Crystal	Space group	Method	Modulus of rigidity (G) [GPa]	Tensile modulus [GPa]
orthorhombic WGdB2	Pmmn	DFT-r2SCAN	59	151